First-principles data

HSE06 predicts that monoclinic C$_{6}$H$_{12}$O$_{4}$S in P2$_{1}$ has a calculated direct gap E$_{g}$^dir of 5.57 eV and a calculated band-gap energy (incl. SOC) of 5.31 eV. r2SCAN predicts that tetragonal Pd$_{12}$Cu$_{3}$Ga in P4/mmm has a mean atoms-in-molecules (AIM) charge on Pd of -0.14 e, a mean atoms-in-molecules (AIM) charge on Cu of 0.31 e and a mean atoms-in-molecules (AIM) charge on Ga of 0.71 e. r2SCAN gives CaLa7Sc8O24 in Pm a D(E$_{F}$) of 0.44 per eV per atom. r2SCAN+rVV10 predicts that monoclinic SrAuSbTe$_{3}$ in P2$_{1}$/m has a B/G of 2.15, a longitudinal wave velocity of 2.94 km s⁻¹, a sound velocity v$_{T}$ (shear mode) of 1.58 km s⁻¹, an average sound speed v$_{avg}$ of 1.76 km s⁻¹, a Debye characteristic temperature of 167 K and a minimal lattice thermal conductivity (k$_{min}$) of 0.34 W/m·K. r2SCAN+rVV10 predicts that Ga2TlNaCl8 in R-3 has an E above hull of 0.0 meV per atom, a cohesive energy per atom of 3.22 eV per atom, a density ρ of 3.46 g/cm3 and a formation energy with SOC of -1.536 eV per atom. r2SCAN+rVV10 gives orthorhombic ordered InSb$_{0.75}$P$_{0.25}$ in Pmm2 an abs. cross section per particle volume (small sphere in water, 400–700 nm) of 7.9 μm²/μm³ and an abs. cross section per particle volume (small sphere in water, 700–1350 nm) of 1.3 μm²/μm³. r2SCAN gives BaP3 in C2/m a 5p orbital population per Ba atom (occupied states) of 6.0, an occupied Ba 5p band center relative to the valence band maximum of -14.09 eV, a 3p orbital population per P atom (occupied states) of 3.8 and an occupied P 3p band center relative to the valence band maximum of -4.25 eV. r2SCAN+rVV10 predicts that rhombohedral CaAuSb in R3m has an imaginary part of the dielectric constant due to interband transitions at 0.5 eV of 12, an imaginary part of the dielectric constant due to interband transitions at 0.75 eV of 8.5, an imaginary part of the dielectric constant due to interband transitions at 1 eV of 5.2, an imaginary part of the dielectric constant due to interband transitions at 1.25 eV of 10, an imaginary part of the dielectric constant due to interband transitions at 1.5 eV of 18 and an imaginary part of the dielectric constant due to interband transitions at 2 eV of 15. r2SCAN gives rhombohedral SrSeF$_{6}$ in R-3m a ΔE$_{f}$ of -2.62 eV per atom. r2SCAN+rVV10 gives monoclinic La$_{4}$IrAsTe$_{2}$ in P2/m a ⟨V$_{Bader}$⟩(La) of 23.4 Å^3, a ⟨V$_{Bader}$⟩(Ir) of 35.3 Å^3, a ⟨V$_{Bader}$⟩(As) of 35.3 Å^3 and a ⟨V$_{Bader}$⟩(Te) of 42.7 Å^3. r2SCAN+U predicts that Tl3Zn2MnF9 in P-3m1 has a m* of holes parallel to the (001) plane of 2.3 m_0 and a m$_{h}$* (∥ c) of 3.7 m_0. r2SCAN gives hexagonal SrAlSi in P-6m2 a ρ × λ (worst axis) of 35.3 ×10⁻¹⁶ Ω m². r2SCAN gives the 155Gd nuclear gamma resonance (NGR) spectrum of hexagonal GdPt$_{2}$In in P6$_{3}$/mmc a Gd isomer shift relative to the SmPd$_{3}$ source of 0.32 mm/s, an e²qQ for Gd of -3.64 mm/s, a V$_{zz}$(Gd) of -8.26 ×10²¹ V/m² and an electric field gradient asymmetry η at the gadolinium nucleus of 0.00. r2SCAN predicts that cubic LaFeGa$_{3}$ in Pm-3m has a 5d orbital population per La atom (occupied states) of 2.3, an E$_{F}$-referenced center of mass of the occupied La 5d partial DOS of -2.53 eV, a 4f orbital population per La atom (occupied states) of 0.2, an E$_{F}$-referenced center of mass of the occupied La 4f partial DOS of -1.50 eV, a 3d orbital population per Fe atom (occupied states) of 7.0 and an E$_{F}$-referenced center of mass of the occupied Fe 3d partial DOS of -2.38 eV. r2SCAN gives cubic Ta$_{3}$FeAl$_{2}$C in Fd-3m an incompressibility of 208 GPa. r2SCAN+rVV10 gives monoclinic RbK(OH)Br in P2$_{1}$/m a V$_{zz}$(Rb) of 4.92 ×10²¹ V/m², an electric field gradient asymmetry η at the rubidium nucleus of 0.23, an unsigned quadrupole coupling constant (QCC) of Rb of 15.9 MHz, a highest NQR transition frequency for Rb of 8.01 MHz, a V$_{zz}$(K) of 0.71 ×10²¹ V/m² and an electric field gradient asymmetry η at the potassium nucleus of 0.94.